Computed values

DFT-r2SCAN predicts that a Fe₅Co₆Ge(011) slab in Immm has a work function of 4.34 eV.